Computed values

oxygen vacancy with incorporated hydrogen near the interface between amorphous Al2O3 and the amorphous InGa3Zn2O8 beneath it, 0.8 Å into the a-InGa3Zn2O8 from interface 2 by TASK (remark: one site in one model; the glass itself may hold the carrier; the passivant doesn't stay bonded at the defect; includes a wider rearrangement of the stack; the same calculation in HSE06 missed its lab check) → trap energy ET − EV for the +3/+1 transition, with respect to the a-InGa3Zn2O8 valence band 2.38 eV
V_O near the a-HfO2/a-InGa3Zn2O8 interface, 2.5 Å into the a-InGa3Zn2O8 from interface 1 by TASK (remark: one site in one model; a metastable level in HSE06; the same calculation in HSE06 missed its lab check) → trap energy ET − EV for the +1/0 transition, with respect to the a-InGa3Zn2O8 valence band 1.69 eV